PBEsol + Landauer transport run on Ag solute at the Σ9 (114)[1-10] STGB in bcc Mo, substitutional at Mo site, 2.37 solute atoms/nm² (remark: the same calculation in r2SCAN missed its lab check on pure metals' clean boundaries; may not be converged) finished: increase in resistance-area product over the clean boundary = 0.046 fΩ m², specific resistance = 0.885 fΩ m², R̄ = 52.9 %, area-normalised Landauer conductance, G/A = 0.5971 ×10¹⁵ S/m²